PET-MAD-S 1.6 (machine-learned potential) run on orthorhombic Pd₂MgAs [Pnma] finished: bulk modulus = 116 GPa
PET-MAD-S 1.6 (machine-learned potential) run on triclinic Hg₄Au₃AgSe₂S₂ [P1] (remark: doubtful: it relaxed to a cell whose proportions differ from the given one's by over 8%) finished: bulk modulus = 27 GPa
r²SCAN run on tetragonal CuPdHf [P4/mmm] finished: bulk modulus = 164 GPa
PET-OMat-S (machine-learned potential) run on ZnCd5S2SeTe3 [Cm] finished: bulk modulus = 42 GPa
PET-OMat-S (machine-learned potential) run on monoclinic Fe₇MnB₈ [Cm] finished: bulk modulus = 248 GPa
MACE-MPA-0 (machine-learned potential) run on orthorhombic Ni₃Cu₃Sb₂ [Fmmm] finished: bulk modulus = 130 GPa
MACE-MPA-0 (machine-learned potential) run on rhombohedral Fe₂BaP₂O₈ [R3̄] finished: bulk modulus = 71 GPa
rev-vdW-DF2 run on monoclinic Ga₂In₂Se₃Te [Pm] finished: bulk modulus = 25 GPa
GGA-PBEsol run on BeHgZn2S4 [R3m] finished: bulk modulus = 75 GPa
GGA-PBEsol run on tetragonal Ta₂ZnO₆ [P4₂/mnm] finished: bulk modulus = 202 GPa
GGA-PBEsol run on hexagonal FeNaH₃ [P6₃/mmc] finished: bulk modulus = 38 GPa
SevenNet-l3i5 (machine-learned potential) run on tetragonal LuMgNO [P4/mmm] finished: bulk modulus = 162 GPa
r²SCAN run on monoclinic Zn₂Cd₂S₃Se [Cm] finished: bulk modulus = 65 GPa
GGA-PBEsol run on YSc4N5 [C2/m] finished: bulk modulus = 202 GPa
LDA run on rhombohedral AlGa₃N₃P [R3m] finished: bulk modulus = 155 GPa
GGA-PBEsol run on MgSnFeF6 [C2] finished: bulk modulus = 62 GPa
PET-OMAD-S (machine-learned potential) run on tetragonal Y₄LaCa₃C₁₆ [I4mm] finished: bulk modulus = 93 GPa
GGA-PBEsol run on orthorhombic RhMg₂Sr [Cmcm] finished: bulk modulus = 42 GPa
PET-OMAD-S (machine-learned potential) run on cubic IrRuTaMg [F4̄3m] finished: bulk modulus = 219 GPa
r²SCAN run on orthorhombic ZnTeO₃ [Pnma] finished: bulk modulus = 82 GPa
PET-OMat-S (machine-learned potential) run on tetragonal InMgPd₈Pt₂Ge₂ [I4/mmm] finished: bulk modulus = 143 GPa
PET-MAD-S 1.6 (machine-learned potential) run on Ra2MgF6 [I4/mmm] finished: bulk modulus = 58 GPa
GGA-PBEsol run on tetragonal In₅Pt [I4/mcm] finished: bulk modulus = 71 GPa
PET-OMAD-S (machine-learned potential) run on tetragonal Ag₄ScY [P4/mmm] finished: bulk modulus = 90 GPa